formula	space group	system	functional	E_f [eV]
Pd5SnY	P4/mmm	neutral palladium vacancy (12-fold site), 28-atom supercell, referenced to the pure elements	r²SCAN+SOC	1.77